| formula | symmetry | case | theory | remark | result |
|---|---|---|---|---|---|
| GaZnCuNi | #216 | (110) face | the study of adsorption in HSE06+D4 (starting from r2SCAN's structures) | - | E_ads(H) from HSE06+D4 -0.36 eV |
| GaCuSi₂P₄ | #82 | (100) face, slab: large | the study of adsorption in HSE06+D4 (starting from r2SCAN's structures) | at this coverage | E_ads(H) from HSE06+D4 -0.10 eV |
| zircon-type lutetium orthovanadate | #141 | (100) face | the study of adsorption in HSE06+D4 (starting from r2SCAN's structures) | - | E_ads(H) from HSE06+D4 -0.30 eV |
| TiZrC₂ | #166 | (10-14) face | the study of adsorption in HSE06+D4 (starting from r2SCAN's structures) | - | E_ads(H) from HSE06+D4 -0.87 eV; E_ads(N) from HSE06+D4 -0.52 eV; HSE06-D4 adsorption energy of H relative to that of N -0.35 eV |
| cadmium aluminate | #166 | (0001) face | the study of adsorption in HSE06+D4 (starting from r2SCAN's structures) | - | E_ads(H) from HSE06+D4 1.48 eV |
| AlMgSbTe | #156 | (11-20) face, slab: large | the study of adsorption in HSE06+D4 (starting from r2SCAN+rVV10's structures) | - | E_ads(H) from HSE06+D4 0.46 eV |
| Cu2SiSe2S | Cc | (010) surface, slab: large | the study of adsorption in HSE06+D4 (starting from r2SCAN's structures) | at this coverage | E_ads(H) from HSE06+D4 0.15 eV |
| MgZn3O4 | Pmn21 | (010) surface, slab: large | the study of adsorption in HSE06+D4 (starting from r2SCAN's structures) | at this coverage | E_ads(H) from HSE06+D4 0.32 eV |
| ZB gallium arsenide | - | (110) face | the study of adsorption in HSE06+D4 (starting from r2SCAN's structures) | - | E_ads(H) from HSE06+D4 0.70 eV |
| Ag₅Cu | #65 | (131) face | the study of adsorption in HSE06+D4 (starting from r2SCAN's structures) | - | E_ads(H) from HSE06+D4 -0.09 eV; energy of adsorption of CO from the D4-corrected HSE06 hybrid functional -0.77 eV; HSE06-D4 adsorption energy of H relative to that of CO 0.68 eV |
| IrRh₂S₄ | #12 | (100) face | the study of adsorption in HSE06+D4 (starting from r2SCAN+rVV10's structures) | - | E_ads(H) from HSE06+D4 -1.00 eV; E_ads(S) from HSE06+D4 -1.04 eV; HSE06-D4 adsorption energy of H relative to that of S 0.04 eV |
| Ga₃Pd₄La₂ | #64 | (021) face | the study of adsorption in HSE06+D4 (starting from r2SCAN's structures) | - | E_ads(H) from HSE06+D4 -0.73 eV; energy of adsorption of CO from the D4-corrected HSE06 hybrid functional -1.59 eV; HSE06-D4 adsorption energy of H relative to that of CO 0.87 eV |
| ZnGaAlSiAs4 | P-421m | (102) surface, slab: large | the study of adsorption in HSE06+D4 (starting from r2SCAN's structures) | - | E_ads(H) from HSE06+D4 -0.17 eV |
| Ni3Pb2S2 | R-3m | (0001) surface | the study of adsorption in HSE06+D4 (starting from r2SCAN's structures) | - | E_ads(H) from HSE06+D4 -0.22 eV; energy of adsorption of CO from the D4-corrected HSE06 hybrid functional -1.17 eV; HSE06-D4 adsorption energy of H relative to that of CO 0.95 eV |
| Au₆W₇Ta₈ | #12 | (001) face | the study of adsorption in HSE06+D4 (starting from r2SCAN's structures) | - | E_ads(H) from HSE06+D4 -0.07 eV |
| Ga₄Sc₂O₉ | #12 | (100) face | the study of adsorption in HSE06+D4 (starting from r2SCAN's structures) | at this coverage | E_ads(H) from HSE06+D4 1.10 eV |
| Pd₆Ge₂Te | #190 | (10-12) face | the study of adsorption in HSE06+D4 (starting from r2SCAN+rVV10's structures) | - | E_ads(H) from HSE06+D4 -0.41 eV |
| Ba₄P₂S | #122 | (100) face | the study of adsorption in HSE06+D4 (starting from r2SCAN+rVV10's structures) | at this coverage | E_ads(H) from HSE06+D4 0.22 eV |
| Al₆Ca₂SrC₆ | #162 | (2-1-11) face, slab: large | the study of adsorption in HSE06+D4 (starting from r2SCAN's structures) | - | E_ads(H) from HSE06+D4 -0.20 eV |
| AlCuGe₂P₄ | #82 | (100) face, slab: large | the study of adsorption in HSE06+D4 (starting from r2SCAN's structures) | at this coverage | E_ads(H) from HSE06+D4 0.20 eV |
| Ge10Si7 | R-3m | (0001) surface, slab: large | the study of adsorption in HSE06+D4 (starting from r2SCAN's structures) | - | E_ads(H) from HSE06+D4 -0.22 eV |
| Rb2VSe3 | C2/m | (11-1) surface, slab: large | the study of adsorption in HSE06+D4 (starting from r2SCAN's structures) | - | E_ads(H) from HSE06+D4 0.03 eV |
| Au₂Hf₃C₂ | #166 | (0001) face | the study of adsorption in HSE06+D4 (starting from r2SCAN's structures) | - | E_ads(H) from HSE06+D4 0.22 eV; energy of adsorption of OH from the D4-corrected HSE06 hybrid functional 0.25 eV; HSE06-D4 adsorption energy of H relative to that of OH -0.03 eV |
| Ga₃Zr₄Si₄ | #63 | (010) face | the study of adsorption in HSE06+D4 (starting from r2SCAN's structures) | - | E_ads(H) from HSE06+D4 -0.02 eV |